Computed values

Cl$_2$PtTe, neutral Pt vacancy (VPt) in a sheet, 32-atom cell by DFT-r2SCAN => calculated largest gap near E$_F$ 0.988 eV, calculated electronic gap between occupied and empty levels 0.988 eV
Ag$_2$Al$_2$Cd$_3$HgS$_8$ (Pm) by DFT-r2SCAN => hole effective mass m$_h$* harmonically averaged over directions 0.477 m₀, enthalpy of mixing ΔH$_{mix}$ from the Ama2 end members AgCd$_2$AlS$_4$ and AgHg$_2$AlS$_4$ -2.135 meV atom⁻¹
B$_3$InP$_4$ (P$\bar{4}$m2), Se-for-P substitution (SeP) (next to 4 B), 12.5% Se by DFT-r2SCAN => DOS within ~0.4 eV of E$_F$ 0.193 states/eV per atom
AgAuCaSr (F$\bar{4}$3m), (110) surface plane, 10.5 Å film by DFT-PBEsol (remark: doubtful) => DOS within ~0.2 eV of E$_F$ 0.757 states/eV per atom
Co$_2$La$_2$Mg$_3$ (C2/m), (100) surface plane, 14.9 Å film by DFT-PBEsol => work function Φ 2.90 eV
MnNi3Ga (C2/c), (001) surface, 8.2 Å film by DFT-HSE06 (remark: doubtful) => work function Φ 4.54 eV
H$_4$K$_2$Mg (I4/mmm), (001) surface plane, 6.7 Å film by DFT-HSE06 => calculated E$_g$^dir 3.602 eV
AgZn$_2$Zr$_3$ (P4/mmm), Nb-for-Zr substitution (NbZr) (13-fold site), 1 in 12 by PBEsol+DMFT => largest long-lived d-shell local moment in the paramagnetic state 0.202 μB, maximum instantaneous local moment of a d shell 1.827 μB